First-principles data

SrMg2N2 (P-3m1) was studied in r²SCAN+rVV10, where its modulus of rigidity equals 79 GPa and its Young's modulus (Y) equals 189 GPa.